DFT results

B3LYP-D4/C-PCM with 12 explicit outer waters run on [Ba(H2O)9]2+ cation in aqueous media, tricapped trigonal prismatic, singlet finished: mean barium–oxygen distance for inner-sphere water ligands = 2.896 Å, average number of H-bonds donated to outer-shell waters = 16, ⟨n_HB⟩ accepted from outer-shell waters = 6.5